DFT results

formula  space group  method  formation enthalpy [eV atom⁻¹]
CsFeO2  P212121  DFT-HSE06  -1.75